Calculations on NaCaLaBr6 (P3, #143) with HSE06 yield an electron effective mass of 1.30 electron masses.

Calculations on BeAg2TiSe4 (I-4, #82) with SCAN+rVV10 yield an electron effective mass of 1.07 electron masses.

With r²SCAN, we obtain for GdSc5TeO12 (P1) an electron effective mass of 1.52 electron masses.

Calculations on Ac4N2S3 (C2/m, #12) with TASK (remark: doubtful) yield an electron effective mass of 0.87 electron masses.

With rev-vdW-DF2, we obtain for Sc2InGaS6 (Pm, #6) (remark: doubtful) an electron effective mass of 0.98 electron masses.

Calculations on AgMgSbO4 (I-4) with r²SCAN yield an electron effective mass of 0.40 electron masses.

With r²SCAN, we obtain for Li2Al2Te3Se (C2) an electron effective mass of 0.37 electron masses.

Calculations on Cu2TlAlS3Se (P1, #1) with HSE06 yield an electron effective mass of 0.17 electron masses.

Calculations on Y2VSbO8 (I-4m2, #119) with PBEsol yield an electron effective mass of 0.95 electron masses.

With r²SCAN, we obtain for BaMgO2 (P4/nmm) an electron effective mass of 0.52 electron masses.

Calculations on In2Ga2AlAs3P2 (Cm) with r2SCAN+D3(BJ) yield an electron effective mass of 0.09 electron masses.

With optB88-vdW, we obtain for MgGa2O4 (magnesium gallate) (Cmcm, #63) an electron effective mass of 0.27 electron masses.

Calculations on Pb5S2SeTe2 (C2/m, #12) with r²SCAN (remark: doubtful) yield an electron effective mass of 0.16 electron masses.

Calculations on RbNa2NbO4 (I-42m, #121) with TASK yield an electron effective mass of 3.61 electron masses.

With PBEsol, we obtain for Na3Tl2InO6 (C2/m) an electron effective mass of 0.24 electron masses.

With PBEsol, we obtain for KY2F7 (Cmmm, #65) an electron effective mass of 0.60 electron masses.

Calculations on Cd7SeTe6 (R3m, #160) with r²SCAN yield an electron effective mass of 0.10 electron masses.

With r2SCAN+D3(BJ), we obtain for YHBrI (R3m, #160) an electron effective mass of 1.04 electron masses.

With HSE06, we obtain for Sr2LuBiO6 (Fm-3m, #225) an electron effective mass of 0.32 electron masses.

Calculations on CdZnAlIn3O8 (R3m, #160) with PBEsol yield an electron effective mass of 0.20 electron masses.

With PBEsol, we obtain for AlAsO4 (aluminum arsenate) (I4_1md, #109) an electron effective mass of 0.28 electron masses.

With PBEsol, we obtain for KCaAs (P4/nmm, #129) an electron effective mass of 0.24 electron masses.

Calculations on MgZn3Se4 (P3m1, #156) with BLYP yield an electron effective mass of 0.10 electron masses.

Calculations on B2CSe (I-42d, #122) with LDA yield an electron effective mass of 0.32 electron masses.